crystal  system  method  remark  result
atomic H adsorbed on Si(100)-(2×1), with one OH and one H on each dimer, and every OH on the same side of the row  coverage 0.85 per nm²  rev-vdW-DF2//r²SCAN+rVV10  not checked against measurements; a bond of the surface opens  E_slab+ads − E_slab − E_ads,free -1.33 eV; adsorption energy with respect to 1/2 H2(g) 1.10 eV
the reaction cyclo[CH2CH2CH2CHCH]* → cyclo[CH2CH2CHCHCH]* + H* on Al/Ir-terminated IrAl(110)  -  rev-vdW-DF2  -  C–H distance in the transition state, breaking bond 1.51 Å; imaginary frequency of the transition state (magnitude, rigid slab) 736 cm^-1; q_Bader(ads) at the TS -0.19 e; ZPE correction to the forward barrier -0.13 eV
amorphous In-Ga-Zn oxide (In:Ga:Zn = 1:2:1)  In atom (bonded to 5 O; 3.50 Å from the defect) at interstitial H (charge -1; as H on metal; nearest metals Ga at 1.6 Å, Ga at 2.4 Å, Ga at 2.7 Å, Ga at 2.8 Å and Zn at 3.4 Å)  r²SCAN  such values missed their lab check, which had only other elements; a learned potential made the glass; usually not the lowest form at this charge; the sign means little, as η is near 1  ¹¹⁵In quadrupole coupling C_Q (eQV_zz/h) -251 MHz; electric-field-gradient (EFG) asymmetry η 0.96
non-crystalline Si3N4 with 4.3 surface NH2 and 4.3 surface NH per square nanometer  reaction N-H* + AlHMe2 → N-AlMe2* + H2 (AlHMe2 = hydridodimethylaluminium), 1.16 nm² cell  HSE06-D3(BJ)//r²SCAN+rVV10  not checked against measurements; its edge-sharing tetrahedra may be unusually reactive; one patch of a glass that a learned potential made; the slab has a lower form  net reaction energy with reactants and products at infinite separation -2.11 eV